gaseous Ti(OiPr)2, name: diisopropoxotitanium by G0W0@ωB97X-D3(BJ)//ωB97X-D3(BJ) (remark: not checked against measurements) => binding energy of the occupied level numbered 7 from the HOMO, degenerate sets counted once 13.1 eV, binding energy of the occupied level numbered 8 from the HOMO, degenerate sets counted once 13.6 eV, binding energy of the occupied level numbered 9 from the HOMO, degenerate sets counted once 13.7 eV, binding energy of the occupied level numbered 10 from the HOMO, degenerate sets counted once 14.6 eV, binding energy of the occupied level numbered 11 from the HOMO, degenerate sets counted once 15.2 eV, binding energy of the occupied level numbered 12 from the HOMO, degenerate sets counted once 15.4 eV
gaseous AsH2(OMe), name: methoxyarsine by G0W0@ωB97X-D3(BJ)//ωB97X-D3(BJ) => binding energy of the occupied level numbered 7 from the HOMO, degenerate sets counted once 15.9 eV
gaseous TaCl(OMe), name: chloro(methoxo)tantalum by G0W0@ωB97X-D3(BJ)//ωB97X-D3(BJ) (remark: not checked against measurements; a ground state's spin is unsure; spin-contaminated) => binding energy of the occupied level numbered 7 from the HOMO, degenerate sets counted once 16.3 eV, binding energy of the occupied level numbered 8 from the HOMO, degenerate sets counted once 16.8 eV, binding energy of the occupied level numbered 9 from the HOMO, degenerate sets counted once 22.9 eV, binding energy of the occupied level numbered 10 from the HOMO, degenerate sets counted once 24.4 eV, binding energy of the occupied level numbered 11 from the HOMO, degenerate sets counted once 31.2 eV
gaseous AsCl2(NEt2), name: dichloro(diethylamino)arsine by G0W0@ωB97X-D3(BJ)//ωB97X-D3(BJ) => binding energy of the occupied level numbered 7 from the HOMO, degenerate sets counted once 12.9 eV, binding energy of the occupied level numbered 8 from the HOMO, degenerate sets counted once 13.4 eV, binding energy of the occupied level numbered 9 from the HOMO, degenerate sets counted once 13.8 eV, binding energy of the occupied level numbered 10 from the HOMO, degenerate sets counted once 14.0 eV, binding energy of the occupied level numbered 11 from the HOMO, degenerate sets counted once 14.9 eV, binding energy of the occupied level numbered 12 from the HOMO, degenerate sets counted once 14.9 eV
gaseous (CH2SiH3)2, name: 1,4-disilabutane by G0W0@ωB97X-D3(BJ)//ωB97X-D3(BJ) => binding energy of the occupied level numbered 7 from the HOMO, degenerate sets counted once 15.8 eV, binding energy of the occupied level numbered 8 from the HOMO, degenerate sets counted once 17.5 eV, binding energy of the occupied level numbered 9 from the HOMO, degenerate sets counted once 17.9 eV
gaseous AcOH, name: acetic acid by G0W0@ωB97X-D3(BJ)//ωB97X-D3(BJ) => binding energy of the occupied level numbered 7 from the HOMO, degenerate sets counted once 16.8 eV, binding energy of the occupied level numbered 8 from the HOMO, degenerate sets counted once 17.2 eV
gaseous CuCp(PF3), name: (cyclopentadienyl)(trifluorophosphine)copper by G0W0@ωB97X-D3(BJ)//ωB97X-D3(BJ) (remark: not checked against measurements) => binding energy of the occupied level numbered 7 from the HOMO, degenerate sets counted once 13.6 eV, binding energy of the occupied level numbered 8 from the HOMO, degenerate sets counted once 14.3 eV, binding energy of the occupied level numbered 9 from the HOMO, degenerate sets counted once 16.2 eV, binding energy of the occupied level numbered 10 from the HOMO, degenerate sets counted once 16.7 eV, binding energy of the occupied level numbered 11 from the HOMO, degenerate sets counted once 17.4 eV, binding energy of the occupied level numbered 12 from the HOMO, degenerate sets counted once 17.8 eV
gaseous GaMeI, name: iodo(methyl)gallium by G0W0@ωB97X-D3(BJ)//ωB97X-D3(BJ) (remark: not checked against measurements) => binding energy of the occupied level numbered 7 from the HOMO, degenerate sets counted once 14.3 eV, binding energy of the occupied level numbered 8 from the HOMO, degenerate sets counted once 14.5 eV, binding energy of the occupied level numbered 9 from the HOMO, degenerate sets counted once 20.7 eV, binding energy of the occupied level numbered 10 from the HOMO, degenerate sets counted once 22.4 eV, binding energy of the occupied level numbered 11 from the HOMO, degenerate sets counted once 26.6 eV
gaseous HfF4(thf), name: tetrafluoro(tetrahydrofuran)hafnium by G0W0@ωB97X-D3(BJ)//ωB97X-D3(BJ) (remark: not checked against measurements) => binding energy of the occupied level numbered 7 from the HOMO, degenerate sets counted once 14.3 eV, binding energy of the occupied level numbered 8 from the HOMO, degenerate sets counted once 14.5 eV, binding energy of the occupied level numbered 9 from the HOMO, degenerate sets counted once 15.1 eV, binding energy of the occupied level numbered 10 from the HOMO, degenerate sets counted once 15.5 eV, binding energy of the occupied level numbered 11 from the HOMO, degenerate sets counted once 15.5 eV, binding energy of the occupied level numbered 12 from the HOMO, degenerate sets counted once 16.1 eV
gaseous SiMe3Br, name: bromotrimethylsilane by G0W0@ωB97X-D3(BJ)//ωB97X-D3(BJ) => binding energy of the occupied level numbered 7 from the HOMO, degenerate sets counted once 16.1 eV
gaseous RuCpEt(CO), name: carbonyl(cyclopentadienyl)(ethyl)ruthenium by G0W0@ωB97X-D3(BJ)//ωB97X-D3(BJ) (remark: not checked against measurements) => binding energy of the occupied level numbered 7 from the HOMO, degenerate sets counted once 12.7 eV, binding energy of the occupied level numbered 8 from the HOMO, degenerate sets counted once 13.2 eV, binding energy of the occupied level numbered 9 from the HOMO, degenerate sets counted once 13.7 eV, binding energy of the occupied level numbered 10 from the HOMO, degenerate sets counted once 13.9 eV, binding energy of the occupied level numbered 11 from the HOMO, degenerate sets counted once 14.2 eV, binding energy of the occupied level numbered 12 from the HOMO, degenerate sets counted once 14.6 eV
gaseous Cu(acac)(PF3), name: (acetylacetonato)(trifluorophosphine)copper by G0W0@ωB97X-D3(BJ)//ωB97X-D3(BJ) (remark: not checked against measurements) => binding energy of the occupied level numbered 7 from the HOMO, degenerate sets counted once 10.9 eV, binding energy of the occupied level numbered 8 from the HOMO, degenerate sets counted once 12.3 eV, binding energy of the occupied level numbered 9 from the HOMO, degenerate sets counted once 12.9 eV, binding energy of the occupied level numbered 10 from the HOMO, degenerate sets counted once 13.6 eV, binding energy of the occupied level numbered 11 from the HOMO, degenerate sets counted once 13.7 eV, binding energy of the occupied level numbered 12 from the HOMO, degenerate sets counted once 14.1 eV